When VZnCd2Ga3 (C2/m, #12) is calculated with r2SCAN, the density of states within about 0.4 eV of the Fermi level is 0.347 states/eV per atom, the shear modulus (Hill average) is 50.54 GPa, the Young's modulus (Hill average) is 128.0 GPa, the Poisson's ratio (Hill average) is 0.267, the longitudinal speed of sound in a polycrystal is 4.638 km/s and the transverse speed of sound in a polycrystal is 2.616 km/s.
When the (1 0 0) face of FePtNi2 (I-4m2, #119) (t_film = 7.3 Å) is calculated with PBEsol, the surface energy is 2.58 J/m².
When the (1 0 0) face of BaMnIrAs2 (I-4m2, #119) (t_film = 3.9 Å) is calculated with r2SCAN (remark: not the ground state), the work function is 3.95 eV.
We ran PBEsol on HfTiMn2Cu8Ga4 (I4/mmm, #139) and found that its density of states within about 0.4 eV of the Fermi level is 0.364 states/eV per atom, its spin polarisation near the Fermi level is 6.86 %, its largest spin moment on one atom is 3.500 μB and its energy of mixing from TiMnCu4Ga2 and HfMnCu4Ga2 in the P4/mmm structure is 1.886 meV/atom.